DFT results

CrIr (space group Pmma)
functional: DFT-r2SCAN
dNN(Cr–Ir): 2.62 Å

tetragonal Ir₂AgB₂ (space group I4/mmm, #139)
functional: DFT-r2SCAN
nearest-neighbour B–B distance: 2.07 Å
dNN(Ir–B): 2.11 Å
dNN(Ir–Ag): 2.88 Å

trigonal BaGaPO (space group P3m1, #156)
functional: DFT-r2SCAN
dNN(Ga–O): 1.86 Å
dNN(Ga–P): 2.46 Å
dNN(Ba–O): 2.53 Å

monoclinic Sc₂Pd₈Au (space group C2/m, #12)
functional: DFT-r2SCAN
dNN(Sc–Pd): 2.64 Å
dNN(Pd–Au): 2.74 Å

FeRhAu2 (space group P4mm)
functional: DFT-r2SCAN
dNN(Fe–Rh): 2.52 Å
dNN(Fe–Au): 2.74 Å
dNN(Rh–Au): 2.86 Å

BaPtCuZn (space group R3m)
functional: DFT-r2SCAN
dNN(Pt–Zn): 2.55 Å
dNN(Cu–Zn): 2.57 Å
dNN(Ba–Cu): 3.07 Å

C6H4N4S3 (space group P21/c)
functional: r2SCAN+rVV10
dNN(C–H): 1.09 Å
dNN(C–N): 1.15 Å
dNN(C–S): 1.73 Å

tetragonal Rh₂HfAl (space group I4/mmm, #139)
functional: DFT-r2SCAN
dNN(Rh–Al): 2.72 Å
dNN(Rh–Hf): 2.72 Å

orthorhombic YRhIn (space group Pnma, #62)
functional: DFT-r2SCAN
dNN(Rh–In): 2.73 Å
dNN(Y–Rh): 2.96 Å

rhombohedral BaSi(BO₃)₂ (space group R3̄, #148)
functional: DFT-r2SCAN
dNN(B–O): 1.37 Å
dNN(Si–O): 1.79 Å
dNN(Ba–O): 2.72 Å

cubic TiRh₆Ir (space group Fm3̄m, #225)
functional: DFT-r2SCAN
dNN(Rh–Ir): 2.70 Å
dNN(Ti–Rh): 2.70 Å

tetragonal SrPbF₄ (space group P4/mmm, #123)
functional: DFT-r2SCAN
dNN(Sr–F): 2.52 Å
dNN(Pb–F): 2.56 Å

cubic Sr₂RhPtZn₆ (space group Fm3̄m, #225)
functional: DFT-r2SCAN
dNN(Rh–Zn): 2.38 Å
dNN(Pt–Zn): 2.43 Å
dNN(Sr–Zn): 3.40 Å

monoclinic NiTi₂O₂(PO₄)₂ (space group P2₁/c, #14)
functional: r2SCAN+U
dNN(P–O): 1.52 Å
dNN(Ti–O): 1.75 Å
dNN(Ni–O): 2.05 Å

monoclinic In₂UBr₄F₂ (space group C2/m, #12)
functional: r2SCAN+rVV10
dNN(U–F): 2.06 Å
dNN(U–Br): 2.84 Å
dNN(In–F): 3.13 Å

cubic FeRuIrGa (space group F4̄3m, #216)
functional: DFT-r2SCAN
dNN(Fe–Ir): 2.59 Å
dNN(Fe–Ru): 2.59 Å
dNN(Ru–Ga): 2.59 Å

monoclinic MgMn₂Si₄O₁₂ (space group C2, #5)
functional: r2SCAN+U
dNN(Si–O): 1.59 Å
dNN(Mn–O): 1.86 Å
dNN(Mg–O): 2.08 Å

orthorhombic In₂AlN₃ (space group Cmc2₁, #36)
functional: DFT-r2SCAN
dNN(Al–N): 1.89 Å
dNN(In–N): 2.16 Å

tetragonal Y₂TaMnSi₂ (space group P4̄m2, #115)
functional: DFT-r2SCAN
dNN(Mn–Si): 2.63 Å
dNN(Ta–Si): 2.63 Å
dNN(Y–Si): 2.95 Å

TaRh2 (space group Cmmm)
functional: DFT-r2SCAN
dNN(Ta–Rh): 2.65 Å

RbMnCl2F (space group P4/mmm)
functional: r2SCAN+U
dNN(Mn–F): 2.06 Å
dNN(Mn–Cl): 2.61 Å
dNN(Rb–Cl): 3.32 Å

monoclinic NiSn(SO₄)₂ (space group C2/m, #12)
functional: r2SCAN+U
dNN(S–O): 1.45 Å
dNN(Ni–O): 2.01 Å
dNN(Sn–O): 2.55 Å

hexagonal Co₃RuIr₃ (space group P6₃/m, #176)
functional: DFT-r2SCAN
nearest-neighbour Co–Co distance: 2.58 Å
dNN(Ru–Ir): 2.58 Å

monoclinic Na₄AlSbO₆ (space group C2, #5)
functional: DFT-r2SCAN
dNN(Al–O): 1.97 Å
dNN(Sb–O): 2.01 Å
dNN(Na–O): 2.24 Å

cubic Tl₃SbSe₃ (space group P2₁3, #198)
functional: r2SCAN+rVV10
dNN(Sb–Se): 2.59 Å
dNN(Tl–Se): 3.12 Å

tetragonal Cs (space group I4₁/amd, #141)
functional: DFT-r2SCAN
nearest-neighbour Cs–Cs distance: 5.16 Å

hexagonal LaAu₂In (space group P6₃/mmc, #194)
functional: DFT-r2SCAN
dNN(Au–In): 2.93 Å
dNN(La–Au): 3.17 Å

tetragonal SrEuH₂Br₂ (space group P4mm, #99)
functional: DFT-r2SCAN
dNN(Eu–H): 2.48 Å
dNN(Sr–H): 2.51 Å
dNN(Eu–Br): 3.17 Å
dNN(Sr–Br): 3.19 Å

tetragonal NaAgPbF₆ (space group P4₂nm, #102)
functional: DFT-r2SCAN
dNN(Pb–F): 2.09 Å
dNN(Na–F): 2.26 Å
dNN(Ag–F): 2.34 Å

rhombohedral RhPt (space group R3̄m, #166)
functional: DFT-r2SCAN
nearest-neighbour Rh–Rh distance: 2.63 Å
nearest-neighbour Pt–Pt distance: 2.74 Å

tetragonal C₁₄H₁₈Cl₂HgN₂ (space group P4̄b2, #117)
functional: r2SCAN+rVV10
dNN(H–C): 1.08 Å
dNN(N–C): 1.34 Å
nearest-neighbour C–C distance: 1.39 Å
dNN(N–Hg): 2.28 Å
dNN(H–Cl): 2.59 Å

rhombohedral La₈Ir₃PdTe₄ (space group R3̄m, #166)
functional: r2SCAN+rVV10
dNN(La–Ir): 2.92 Å
dNN(La–Pd): 3.01 Å
dNN(La–Te): 3.25 Å